First-principles data

| crystal | symmetry | case | functional | remark | result |
|---|---|---|---|---|---|
| InAl5N4As2 | R3 | under biaxial strain of +0.8% in the (0001) plane | GGA-PBEsol | without LO-TO splitting | highest zone-center phonon 781 cm-1 |
| Zn9Al2Ga | P-1 | - | PET-OMat-S (machine-learned potential) | - | shear modulus (Hill average) 17.42 GPa; Young's modulus (Hill average) 47.75 GPa; highest zone-centre vibration of the computed cell 275.0 cm⁻¹; energy of mixing from Zn3Al and Zn3Ga in the C2/m structure 0.446 meV/atom; Poisson's ratio (Hill average) 0.370; longitudinal speed of sound in a polycrystal 3.688 km/s |
| Ag2CaSnCl6 | R3 | - | HSE | - | volume 27.2 Å³/atom |
| ordered Zn0.5Hg0.5O | C2/c | under biaxial strain of -3% in the (001) plane | r²SCAN | doubtful | static dielectric constant 13.6 |
| Mg2Y3Sc | P4/mmm | - | r²SCAN | - | lattice constant a 3.724 Å; lattice constant c 12.23 Å; density 3.526 g/cm³; mean distance to the nearest neighbour 3.322 Å |
| ScAg2Ga2 | I4/mmm | - | HSE | - | density of states within about 0.2 eV of the Fermi level 0.493 states/eV per atom |
| Zr2CrAu | Fm-3m | in the unit cell of Zr2MoAu | WC | - | magnetic moment 0.25 μB/atom |
| Mg2AuSn | P4/mmm | - | HSE | doubtful | density of states within about 0.2 eV of the Fermi level 0.306 states/eV per atom |